bare TiN(100) surface, reaction RuCpEt(CO)2 → Ru(C5H5)(CO)2* + Et* (RuCpEt(CO)2 = dicarbonyl(cyclopentadienyl)(ethyl)ruthenium) at a full inhibitor layer of acetic acid (bound by AcOH → C2H3O2* + ½ H2; 5.6 per nm²), lateral cell area: 1.78 nm² by optB88-vdW//r2SCAN+rVV10 (remark: not checked against measurements; an unconfirmed saddle) → E_TS relative to the separated reactants 1.85 eV, transition-state energy relative to the adsorbed state 2.44 eV, change in transition-state energy due to the inhibitor (inhibited − uninhibited, most favorable site on each) 2.14 eV
pristine W(110), reaction SiH2(NEt2)2 → SiH(NEt2)2* + H* (SiH2(NEt2)2 = bis(diethylamino)silane) at a full inhibitor layer of butanethiol (bound by BuSH → C4H9S* + ½ H2; 6.1 per nm²), less one molecule per cell,, lateral cell area: 1.48 nm² by optB88-vdW//r2SCAN+rVV10 (remark: not checked against measurements; the inhibitors move aside, over an unknown barrier; the reference layer relaxed to a lower form; the top may be a constrained point on the way into the layer) → E_TS relative to the separated reactants 3.00 eV, change in transition-state energy due to the inhibitor (inhibited − uninhibited, most favorable site on each) 6.29 eV
a-HfO2 with an OH site density of 6.7 sites/nm², reaction HfCl4 → HfCl3* + Cl* at a full inhibitor layer of phenylphosphonic acid (bound by PhPO3H2 + OH* → PC6H5O3* + H* + H2O; 3.3 per nm²), less one molecule per cell,, lateral cell area: 1.19 nm² by r2SCAN+rVV10 (remark: not checked against measurements; one patch of a glass that a learned potential made) → E_TS relative to the separated reactants -0.63 eV, transition-state energy relative to the adsorbed state 0.92 eV, change in transition-state energy due to the inhibitor (inhibited − uninhibited, most favorable site on each) 1.64 eV
bare NiSi(010), in the setting Pnma, whose b is the shortest axis, reaction Hf(NMe2)4 → C8H23HfN4* + H* (by C-H scission; Hf(NMe2)4 = tetrakis(dimethylamido)hafnium) at a full inhibitor layer of butanethiol (bound by BuSH → C4H9S* + H*; 4.4 per nm²), 1.13 nm² cell by r2SCAN+rVV10 (remark: not checked against measurements; the slab has a lower form) → E_TS relative to the separated reactants 1.89 eV, change in transition-state energy due to the inhibitor (inhibited − uninhibited, most favorable site on each) 4.32 eV
pristine Ru(0001), reaction [C2H3O2]* + Ru(acac)2(CO)2 → [C2H3O2]Ru(acac)2(CO)* + CO (Ru(acac)2(CO)2 = bis(acetylacetonato)dicarbonylruthenium) at a full inhibitor layer of acetic acid (bound by AcOH → C2H3O2* + ½ H2; 7.6 per nm²), lateral cell area: 1.57 nm² by optB88-vdW//r2SCAN+rVV10 (remark: not checked against measurements; a higher saddle may lie on the way; from a constrained structure, not a true saddle) → E_TS relative to the separated reactants 1.99 eV, transition-state energy relative to the adsorbed state 2.70 eV
a-SiO2 with an OH site density of 4.1 sites/nm², reaction [C8H17O3P]H* + HfCp(NMe2)3 → [C8H17O3P]Hf(C5H5)(NMe2)2* + HNMe2 (HfCp(NMe2)3 = (cyclopentadienyl)tris(dimethylamido)hafnium) at a full inhibitor layer of octylphosphonic acid (bound by OctPO3H2 + OH* → PC8H18O3* + H2O; 4.1 per nm²), lateral cell area: 1.45 nm² by ωB97M-V//r2SCAN+rVV10 (remark: not checked against measurements; from a constrained structure, not a true saddle; one patch of a glass that a learned potential made; the slab has a lower form) → E_TS relative to the separated reactants 3.09 eV, transition-state energy relative to the adsorbed state 3.88 eV
pristine Cu(110), reaction [C6H6N]* + HfCl4 → Cl* + [C6H6N]HfCl3* at a full inhibitor layer of aniline (bound by aniline → C6H6N* + ½ H2; 3.7 per nm²), lateral cell area: 1.08 nm² by r2SCAN+rVV10 (remark: not checked against measurements; the top may be a constrained point on the way into the layer) → E_TS relative to the separated reactants 0.11 eV, transition-state energy relative to the adsorbed state 0.80 eV
a-Al2O3 with an OH site density of 7.2 sites/nm², reaction O-H* + Hf(NMe2)4 → O-Hf(NMe2)3* + HNMe2 (Hf(NMe2)4 = tetrakis(dimethylamido)hafnium) at a full inhibitor layer of bis(dimethylamino)dimethylsilane (bound by SiMe2(NMe2)2 + H* → SiC4H12N* + C2H7N; 1.8 per nm²), lateral cell area: 1.11 nm² by r2SCAN+rVV10 (remark: not checked against measurements; one patch of a glass that a learned potential made; the slab has a lower form; the top may be a constrained point on the way into the layer) → E_TS relative to the separated reactants -0.27 eV